DFT results

With r2SCAN+rVV10, we obtain for the band of the symmetric C-H stretch of CH3 bonded to O (3 modes per cell) at the reacting site before the step O-Hf(OMe)3* + H2O → O-Hf(OH)(OMe)2* + MeOH (earlier: Hf(OMe)4 monomer binds at O-H and loses OMe as MeOH) on Q³ α-cristobalite SiO2(101) surface (4.9 SiOH nm⁻²) (1.6 nm² per periodic cell) (remark: not checked against measurements) an infrared intensity (per cell, field normal to the surface) of 82 km/mol.
Calculations on the Sc-S pair (ScAl–SN) in wurtzite AlN in P63mc (lowest formation energy configuration for each q) with HSE06 (remark: not checked against measurements) yield a lowest principal value of the elastic dipole (positive if it expands the crystal) (charge 0) of 22.2 eV, a middle principal value of the elastic dipole (positive if it expands the crystal) (charge 0) of 27.2 eV and a highest principal value of the elastic dipole (positive if it expands the crystal) (charge 0) of 30.1 eV.
With r²SCAN, we obtain for an O atom (bonded to 1 In and 2 Ga; 2.84 Å from the defect) at an O vacancy (charge +2; the missing O was bonded to 1 In and 2 Ga; nearest metals In at 1.8 Å, Ga at 2.2 Å, Ga at 2.5 Å, In at 3.2 Å and Ga at 3.5 Å) in a-In–Ga–Zn–O with cation ratio In:Ga:Zn = 1:4:1 (remark: not checked against measurements; a learned potential made the glass; includes a lasting rearrangement of the glass; without the cell's charged background, about 0.2 eV higher per unit of positive charge; with the core hole its sign may differ) an initial-state O 1s binding-energy shift (relative to its element's mean in the defect-free film) of -0.29 eV and an initial-state O 1s binding-energy shift (relative to the same atom without the defect) of 0.20 eV.
With DD-PBE0 on HSE06 geometries, we obtain for the Na-Zn pair (Na_i–Zn_Si) in c-Si (charge 0, spin 1/2, about Cs symmetry, nucleus: Si with 4 Si at 2.35 to 2.36 Å, 6.05 Å from the atom with the most spin) (remark: probably depends on the cell's size) a net spin on the atom (in its Voronoi cell) of 0.023 electrons.
Calculations on a Pca2_1 HfO2 (101) slab in vacuum (8 cation layers) (polarization along c, per 36 Å² cell: 1 H2O on each side, 1 H⁺ removed from the positive side and added to the negative side) with PBEsol on r2SCAN+rVV10 geometries (remark: not checked against measurements; the bare film is only metastable) yield an energy change from the bare film (per cell, taking up H2O, negative if favorable) of -5.031 eV.
Calculations on the H-vacancy pair (H_i–Va_La) in hexagonal La2O3 (charge -2, C1 but nearly Cs symmetry, local vibrational mode: the 2nd highest of 3, a bend or wag of H across its bond to O) with HSE06 at r2SCAN's lattice yield a harmonic wavenumber of 639 cm-1.
Calculations on a Ga atom (bonded to 5 O; 3.86 Å from the defect) at an O vacancy holding one H (charge +1; as H on metal; the missing O was bonded to 1 In and 2 Ga; nearest metals Ga at 1.7 Å, In at 2.2 Å, Ga at 2.8 Å, Ga at 3.0 Å and Ga at 3.3 Å) in amorphous In-Ga oxide (In:Ga = 1:5) with r²SCAN (remark: not checked against measurements; a learned potential made the glass; includes a lasting rearrangement of the glass; without the cell's charged background, about 0.2 eV higher per unit of positive charge; with the core hole its sign may differ) yield an initial-state Ga 1s binding-energy shift (relative to its element's mean in the defect-free film) of 0.29 eV and an initial-state Ga 1s binding-energy shift (relative to the same atom without the defect) of 0.05 eV.
Calculations on the reaction HF(g) → F(surface) + 1/2 H2(g) on Rh(111) slab, initially bare, with F surface coverage of 8.0 atoms per square nanometre (0.75 nm² slab cell) with r2SCAN+rVV10 (remark: this method missed its lab check; r2SCAN+rVV10's magnetism here may be an artefact) yield a mean reaction energy (from zero up to this coverage) of 0.09 eV.
Calculations on substitutional Mg on an Ga site near the amorphous HfO2/amorphous InGaZnO4 interface (d_int = 3.1 Å (in a-InGaZnO4, from interface #1)) with TASK (remark: one site in one model; the glass itself may hold the carrier; includes a wider rearrangement of the stack; involves a charge at which the stack's own anions bond to each other; the same calculation in HSE06 missed its lab check) yield a transition level above valence band of amorphous InGaZnO4 (+1/-1) of 0.64 eV.
With HSE06, we obtain for a Co dopant on a Ti site (CoTi) in antiferrodistortive SrTiO3 (total magnetization (μB): 3 for q = 0, 4 for q = -1, metastable minimum for q = 0) (remark: depends on the cell's size; may include a distortion of the host itself) a mass-weighted displacement ΔQ between the charge states (0/-1) of 2.74 amu^½ Å and a largest displacement of an atom between the charge states (0/-1) of 0.22 Å.
Calculations on a threefold-coordinated Si with two O and one Si neighbours and an unpaired dangling bond, near the SiO2/Si(110) interface (1.4 Å into the amorphous SiO2 from interface 1, total charge 0, reaction: Si-H + HCl → Si-Cl + H2) with r2SCAN+rVV10 (remark: one path at one site in one model; the products have a lower arrangement; not checked against measurements) yield an energy of the final state relative to the neutral passivated site alone and HCl in the gas of -0.33 eV.
Calculations on V_Al defect in the interface region of Al2O3 on Al0.25Ga0.75N(0001) (4.1 Å into the Al0.25Ga0.75N from interface 2, the N face, (000-1), of Al0.25Ga0.75N against Al2O3, at a site bonded to 4 N, Fermi level at the VBM of Al0.25Ga0.75N, against fcc Al) with r²SCAN (remark: one site in one model; a broken-symmetry spin state; not checked against measurements) yield a formation energy (charge +1) of 9.13 eV.
Calculations on a recoil event initiated on the arsenic sublattice of InGaAs2 (CuAu-type ordered zinc blende, 2 Ga + 2 In nearest neighbours, 144-atom supercell, 0 K, PKA ≈3° from [-1-1-1] and 2° from the nearest bond, impact parameter 0.1 Å to the In atom 2.6 Å ahead along the path, single trajectory at E_PKA = 11.9 eV) with r2SCAN molecular dynamics yield a distance of the struck atom from its site (at 62.01 fs) of 0.28 Å, a distance of the struck atom from its site (at 91.34 fs) of 0.34 Å, a distance of the struck atom from its site (at 134.36 fs) of 0.85 Å, a distance of the struck atom from its site (at 201.86 fs) of 1.22 Å, a distance of the struck atom from its site (at 306.86 fs) of 0.59 Å and a distance of the struck atom from its site (at 451.32 fs) of 1.02 Å.
Calculations on a Ga atom (neighbours O at 1.92, 1.93, 1.98 and 2.06 Å; H at 1.66 Å; nearest metal Zn at 2.88 Å; 1.66 Å from the defect) at an O vacancy holding one H (charge +1; as H on metal; the missing O was bonded to 1 In, 1 Ga and 1 Zn; nearest metals Zn at 2.0 Å, Ga at 2.0 Å, In at 2.9 Å, Ga at 3.1 Å and Ga at 3.2 Å) in a-In–Ga–Zn–O with cation ratio In:Ga:Zn = 1:2:1 with LAK on r2SCAN geometries (remark: such values missed their lab check; a learned potential made the glass) yield a quadrupole coupling C_Q of ⁷¹Ga of -10.1 MHz and a field-gradient asymmetry η of 0.41.
Calculations on one Ti adatom at the triangular-microfaceted B step of the Al(111) surface with transition-state theory on r2SCAN+rVV10 (remark: this method missed its lab check on barriers; the adatom is metastable, as it's lower once it enters or rearranges the surface; functionals disagree on its spin) yield a rate per path of descending the step by a hop (25 °C) of 21 s⁻¹, a rate per path of descending the step by a hop (100 °C) of 3600 s⁻¹, a rate per path of descending the step by a hop (250 °C) of 1.3e+06 s⁻¹ and a rate per path of descending the step by a hop (400 °C) of 3.3e+07 s⁻¹.
With HSE06, we obtain for an N atom (bonded to 1 Si at 1.77 Å and 3 Ga at 1.94 to 2.00 Å; bonded to the added Si; 1.5 Å into the GaN from the interface at the Ga face (0001) of GaN) at a Ga dangling bond (backed by three N) with Si in place of the Ga (charge +1; spin moment 1 μB; 0.8 Å into the GaN from the interface at the Ga face (0001) of GaN) in a stack of SiO2 on polar-face GaN (remark: one small model of the interface) an intrinsic-atomic-orbital (IAO) charge of N (ground state) of -0.92 e.
Calculations on the aqueous Si-Si bond oxidation reaction Si(SiH3)F2-SiH3 + H2O2 (cluster model of silicon) (multistep oxidation, 1 extra explicit water, 1 M etchant) with r2SCAN-D4/SMD//B3LYP-D4 (remark: this method missed its lab check) yield a Gibbs energy barrier at 25 °C (largest rise from the reactants or any minimum reached first) of 93.3 kJ/mol and a log10 of the Eyring rate per bond in s⁻¹ (25 °C, 1 mol/L of etchant) of -3.6.
Calculations on H_i near the Si3N4/Al0.25Ga0.75N interface, both polar faces of Al0.25Ga0.75N (0.1 Å into the amorphous Si3N4 from interface 2, the N face, (000-1), of Al0.25Ga0.75N against Si3N4, bonded to 1 N at charge +1, bonded to 1 Si at charge -1, Fermi level at the VBM of Al0.25Ga0.75N, against H2 molecules) with HSE06 (remark: one site in one model; the H stays a proton, with its electrons on the stack's own atoms; not checked against measurements) yield a formation energy (charge 0) of 0.25 eV.
With r2SCAN+rVV10 on rev-vdW-DF2 geometries, we obtain for an ordered monolayer of the thiol C6H5F9S (R-SH → RS* + H*, R = 1H,1H,2H,2H-perfluorohexyl, H* on a surface anion) on adsorbate-free anatase TiO2(101) (2.58 molecules/nm², 1 per cell) (remark: not checked against measurements; protons moved, so the layer isn't quite the equation's product) a reaction energy per molecule (from the uncoated surface and the gas, negative if favourable) of -1.42 eV.
With BEEF-vdW on rev-vdW-DF2 geometries, we obtain for an ordered monolayer of the phosphonic acid C11H25O4P (R-PO(OH)2 → RPO3H* + ½ H2, R = 11-hydroxyundecyl) on bare (111)-oriented gold surface (3.92 molecules/nm², 2 per cell) (remark: this kind of calculation missed its lab check; such changes were mostly too negative; without the herringbone reconstruction) a change in work function on coating of 0.36 eV.
Calculations on the gas-phase ion-pair formation e⁻ + CuF(hfac) → Cu(hfac)⁺ + F⁻ + e⁻ (hfac: hexafluoroacetylacetonato) with PBE0-D3(BJ)//ωB97X-D3(BJ) (remark: not checked against measurements) yield a thermochemical threshold energy at 0 K of 9.15 eV.
With r²SCAN, we obtain for a Zn atom (bonded to 4 O; 2.92 Å from the defect) at an O vacancy holding two H (charge 0; as two H on metals; the missing O was bonded to 2 Ga and 1 Zn; nearest metals Ga at 1.8 Å, Zn at 2.0 Å, Zn at 3.0 Å, Zn at 3.1 Å and Ga at 3.2 Å) in amorphous gallium zinc oxide with an atomic Ga:Zn ratio of 1:1 (remark: not checked against measurements; a learned potential made the glass; includes a lasting rearrangement of the glass; with the core hole its sign may differ) an initial-state Zn 1s binding-energy shift (relative to its element's mean in the defect-free film) of -0.41 eV and an initial-state Zn 1s binding-energy shift (relative to the same atom without the defect) of -0.06 eV.
With r²SCAN, we obtain for an O atom (bonded to 2 In and 2 Zn; 2.97 Å from the defect) at an O vacancy holding one H (charge -1; as H on metal; the missing O was bonded to 2 In and 2 Zn; nearest metals Zn at 1.8 Å, In at 2.3 Å, In at 2.4 Å, Zn at 2.7 Å and Zn at 3.6 Å) in amorphous In-Zn oxide (In:Zn = 1:5) (remark: such values missed their lab check; a learned potential made the glass; it may ionize in a larger cell; metals trap two of the electrons, and in HSE06 such forms are almost never as stable as charge +1) a quadrupole coupling C_Q of ¹⁷O of 2.16 MHz and a field-gradient asymmetry η of 0.24.
Calculations on a Cl atom (in BCl2; bonded to B, and to Pt of the surface) of the adsorbed product of the step BCl3 → BCl2* + Cl* on bare (111)-oriented platinum surface (at a coverage of 0.94/nm²) with PBEsol ΔSCF on r2SCAN+rVV10 geometries (remark: not checked against measurements; the program warned about the relaxation's electronic state; the product may have lower forms) yield a core-level Cl 2p3/2 binding-energy shift (relative to Cl bonded to B in gaseous BCl3, after adding the adsorbate-free surface's work function) of -2.47 eV.
With r2SCAN on r2SCAN+rVV10 geometries, we obtain for a Cl atom (in ClH2Si; bonded to Si; accepting an H bond from O) of reacted SiH2Cl2 (split into ClH2Si (on O) and Cl (on Ta)) on amorphous Ta2O5 with 4.7 OH per nm² (coverage 0.79 per nm²) (remark: one small patch, and a learned potential made the glass; the surface is metastable, as it has a lower form; other products may be lower) a Bader charge of Cl (ground state) of -0.76 e, a Bader charge of Cl (with the core hole, counting its charge) of 0.02 e and an adsorbate's gain of Bader electrons with the core hole (which overstates the charge transfer) of 0.16.
With RPBE//r2SCAN+rVV10, we obtain for the removal of one surface atom as SiBr4(g) on initially bare β-Si3N4(10-10), after adsorbing 6.8 HBr per nm² (1.32 nm² cell) (remark: not checked against measurements; a rebuilt layer, which a real surface needn't reach; an upper bound) a removal energy (at the easiest site found, with any ligands taken from the surface) of -0.40 eV.
Calculations on the reaction HCOOH* → HCO* + OH* on Ir(111) precovered with 1.9 (MeCp) per nm² (slab cell with a surface area of 1.61 nm²) with harmonic transition-state theory on r2SCAN+rVV10//rev-vdW-DF2 (remark: the same calculation in rev-vdW-DF2 missed its lab check on clean surfaces' barriers; any barrier to entering the layer is left out) yield a log10 of the reaction probability per collision from the gas (300 °C, if the layer doesn't block it) of -0.2.
With RPBE//rev-vdW-DF2, we obtain for the reaction SiH3CH3* → SiH2CH3* + H* on Si-terminated PtSi(011) (axes b < a < c) precovered with 7.6 F per nm² (slab cell with a surface area of 1.58 nm²) (remark: the surface itself rearranges; the layer rearranges into a lower form than its reference; an adsorbed state may be short-lived; the layer has a lower arrangement that the search missed; the saddle has no imaginary mode on a rigid slab; counts from the reactant's rearranged layer; the top may be too high, as its layer is in a higher form than the reactant's; may include a further rebuilding of the surface) a reverse activation barrier from the separately adsorbed products of 0.50 eV.
With LAK on r2SCAN geometries, we obtain for an O atom (bonded to 2 Ga and 1 Zn at 1.78 to 1.95 Å) in amorphous gallium zinc oxide with an atomic Ga:Zn ratio of 2:1 (undefected host, quenched structure no. 6) (remark: such values missed their lab check; a learned potential made the glass) a quadrupole coupling C_Q of ¹⁷O of 4.62 MHz.
With r2SCAN+rVV10, we obtain for one H atom on free-standing graphene with a trivacancy (remark: not checked against measurements; roughly relaxed, and needn't be a minimum or a saddle) an energy relative to the free atom (held at the neck of the widest channel) of -4.01 eV.
Calculations on parallel bilayer CdCl2/ZrSe2 with CdCl2 uppermost, stacked AbC CaB (sites labeled bottom to top, uppercase for anions and lowercase for cations, strained to the same lattice parameter) with rev-vdW-DF2 (remark: not checked against measurements) yield an electrostatic potential step (vacuum above minus below) of 89.0 mV.
With LAK on r2SCAN geometries, we obtain for an O atom (bonded to 4 Zn at 1.96 to 2.03 Å) (the lower in coupling of 2 such) in amorphous Ga-Zn oxide (Ga:Zn = 1:5) (defect-free, quenched sample 3) (remark: such values missed their lab check; a learned potential made the glass) a quadrupole coupling C_Q of ¹⁷O of -1.05 MHz.